{"formula": "tetragonal iron(II) sulfide", "case": "cell parameters taken from FeSe", "xc": "r²SCAN+rVV10", "remark": "doubtful", "elastic stiffness coefficient c13 [GPa]": -1.09, "elastic stiffness coefficient c33 [GPa]": 2.77, "elastic stiffness coefficient c44 [GPa]": 5.16, "νH": 0.175}
{"formula": "LaBiAl2O6", "sg": "P-3m1", "xc": "DFT-PBEsol", "elastic stiffness coefficient c13 [GPa]": 145.3, "elastic stiffness coefficient c33 [GPa]": 251.9, "elastic stiffness coefficient c44 [GPa]": 106.3, "νH": 0.399}